DFT results

* ZnB12O14(OH)10 (P21/c): BLYP energy of formation -1.98 eV/atom
* Gd2CuO4 (I4/mmm): r²SCAN0 theoretical least direct gap 4.55 eV